1. a-SiO2 slab with 4.1 surface OH per nm², reaction [C4H12NSi]* + Mo(C6H6)2 → [C4H12NSi]Mo(C6H6)* + C6H6 at a full inhibitor layer of bis(dimethylamino)dimethylsilane (bound by SiMe2(NMe2)2 + H* → SiC4H12N* + C2H7N; 2.1 per nm²), supercell area of 1.45 nm²: optB88-vdW//r2SCAN+rVV10 (remark: not checked against measurements; from a constrained structure, not a true saddle; one patch of a glass that a learned potential made; the slab has a lower form) activation barrier (from the adsorbed state) 1.89 eV
2. bare (100)-oriented Si surface reconstructed into a p(2×2) pattern of tilted dimers, reaction GeH4 → GeH3* + H*, supercell area of 1.18 nm²: HSE06-D3(BJ)//r2SCAN+rVV10 (remark: r2SCAN+rVV10 missed its lab check on barriers; a lower path may exist) activation barrier (from the adsorbed state) 0.40 eV, transition-state energy (relative to the separated reactants) -0.21 eV